Calculated properties

crystal  symmetry  functional  remark  result
fcc niobium metal  -  SevenNet-0 (machine-learned potential)  doubtful: the cell is unstable against strain in DFT  elastic stiffness c11 159.5 GPa; elastic stiffness c12 172.3 GPa; elastic stiffness c44 -11.72 GPa
CsCl-type TaRu  -  PBE  doubtful: the cell is unstable against strain in DFT  elastic stiffness c11 125.8 GPa; elastic stiffness c12 314.6 GPa; elastic stiffness c44 83.23 GPa
body-centered cubic ruthenium metal  -  PBE  doubtful: the cell is unstable against strain in DFT  elastic stiffness c11 40.20 GPa; elastic stiffness c12 393.7 GPa; elastic stiffness c44 166.2 GPa
hexagonal SrSn2  P6/mmm, no. 191  PET-MAD-S 1.6 (machine-learned potential)  -  elastic stiffness c11 53.52 GPa; elastic stiffness c12 55.39 GPa; elastic stiffness c13 16.86 GPa; elastic stiffness c33 42.74 GPa; elastic stiffness c44 17.26 GPa
rhombohedral Ag2ZrWS6  R3, no. 146  MACE-MPA-0 (machine-learned potential)  -  elastic stiffness c11 85.20 GPa; elastic stiffness c12 51.96 GPa; elastic stiffness c13 40.28 GPa; elastic stiffness c33 96.59 GPa; elastic stiffness c44 3.13 GPa
KLiTaNbO6  R3  SevenNet-0 (machine-learned potential)  -  elastic stiffness c11 110.8 GPa; elastic stiffness c12 64.40 GPa; elastic stiffness c13 40.03 GPa; elastic stiffness c33 189.0 GPa; elastic stiffness c44 -144.6 GPa
Cd2ZrTiO4S2  I4mm  MACE-MPA-0 (machine-learned potential)  -  elastic stiffness c11 173.2 GPa; elastic stiffness c12 64.35 GPa; elastic stiffness c13 63.57 GPa; elastic stiffness c33 146.4 GPa; elastic stiffness c44 -32.15 GPa
trigonal FeNiAsBr  P3m1, no. 156  MACE-MPA-0 (machine-learned potential)  -  elastic stiffness c11 64.10 GPa; elastic stiffness c12 34.36 GPa; elastic stiffness c13 7.04 GPa; elastic stiffness c33 71.22 GPa; elastic stiffness c44 -7.84 GPa
cubic ThDy  Pm-3m, no. 221  SevenNet-0 (machine-learned potential)  not the ground state  elastic stiffness c11 33.53 GPa; elastic stiffness c12 49.90 GPa; elastic stiffness c44 9.43 GPa
rhombohedral LaAgSeTe  R3m, no. 160  PET-MAD-S 1.6+D3(BJ) (machine-learned potential)  doubtful: it relaxed to a cell whose proportions differ from the given one's by over 8%  elastic stiffness c11 78.43 GPa; elastic stiffness c12 54.82 GPa; elastic stiffness c13 41.26 GPa; elastic stiffness c33 62.74 GPa; elastic stiffness c44 4.13 GPa
rhombohedral Pb3ZnS4  R-3m, no. 166  PET-OMat-S (machine-learned potential)  -  elastic stiffness c11 42.76 GPa; elastic stiffness c12 76.45 GPa; elastic stiffness c13 45.00 GPa; elastic stiffness c33 90.49 GPa; elastic stiffness c44 18.18 GPa
Li2TaNbS6  R3  PBE  doubtful: the cell is unstable against strain in DFT  elastic stiffness c11 81.85 GPa; elastic stiffness c12 33.60 GPa; elastic stiffness c13 30.04 GPa; elastic stiffness c33 84.26 GPa; elastic stiffness c44 -7.05 GPa